Simulation summary

When the (111) surface plane of spinel CdSc2Se4 (terminated by half a plane of Sc over Cd, from the bulk band edges) is calculated with r²SCAN+rVV10, the valence band maximum below the vacuum level is 5.07 eV.

We ran hybrid DFT (HSE06) on the (110) surface plane of Ca2CuF8 (C2/m) (terminated by F over Cu, from the bulk band edges) (remark: The electron affinity lies outside the usual range, so it may be wrong) and found that its valence band maximum below the vacuum level is 11.36 eV.

We ran DFT (r2SCAN) on the (111) surface plane of Hf3GeO8 (P-43m) (terminated by O over 3 O, from the bulk band edges) and found that its valence band maximum below the vacuum level is 7.37 eV.

When the (110) surface plane of Cu2Al2Se3S (C2) (terminated by S over Al, from the bulk band edges) is calculated with hybrid DFT (HSE06), the valence band maximum below the vacuum level is 6.14 eV.

When the (110) surface plane of Bi2MnCrO6 (P1) (terminated by O over O and O, from the bulk band edges) is calculated with r²SCAN+U, the valence band maximum below the vacuum level is 4.54 eV.

We ran hybrid DFT (HSE06) on the (110) surface plane of LuYO3 (C2) (terminated by Lu3O3 over YO3, from the bulk band edges) and found that its valence band maximum below the vacuum level is 5.96 eV.

When the (100) surface plane of CuGa2AsTe2 (I-4m2) (terminated by CuGa2AsTe2 over CuGa2AsTe2, from the bulk band edges) is calculated with r²SCAN+rVV10, the valence band maximum below the vacuum level is 4.59 eV.

When the (100) surface plane of Ag3SbSe2S2 (C2) (terminated by Ag over Se, from the bulk band edges) is calculated with hybrid DFT (HSE06), the valence band maximum below the vacuum level is 5.82 eV.

We ran r²SCAN+U on the (10-14) surface plane of MnHfO3 (R-3) (terminated by O over 2 O, from the bulk band edges) and found that its valence band maximum below the vacuum level is 6.11 eV.

When the (100) surface of SrSnSiO5 (C2/c) (ending in O over O and SrSnSiO, from the bulk band edges) is calculated with hybrid DFT (HSE06), the valence band maximum below the vacuum level is 7.69 eV.

We ran DFT (r2SCAN) on the (001) surface of clinopyroxene MgGeO3 (C2/c) (ending in O over 2 O, from the bulk band edges) and found that its valence band maximum below the vacuum level is 7.44 eV.

When the (010) surface plane of Sc2V3O8 (P-1) (terminated by O over O and ScV, from the bulk band edges) is calculated with hybrid DFT (HSE06), the valence band maximum below the vacuum level is 4.92 eV.

When the (02-21) surface plane of Sr4RhO6 (R-3c) (terminated by O over Sr2O (out of Sr2O2) and O, from the bulk band edges) is calculated with hybrid DFT (HSE06), the valence band maximum below the vacuum level is 3.85 eV.

We ran hybrid DFT (HSE06) on the (001) surface plane of Zn3MnSe4 (I-42m) (terminated by half a plane of Zn over 2 Se, from the bulk band edges) and found that its valence band maximum below the vacuum level is 6.00 eV.

When the (100) surface of Ca3InP3 (Pnma) (ending in half a plane of P over Ca, Ca, P, Ca, InP, InP, Ca, P, Ca, Ca and 2 P, from the bulk band edges) is calculated with hybrid DFT (HSE06), the valence band maximum below the vacuum level is 3.84 eV.

We ran hybrid DFT (HSE06) on the (122) surface of C6H4CuN5 (P-1) (ending in CuN over N, from the bulk band edges) and found that its valence band maximum below the vacuum level is 5.43 eV.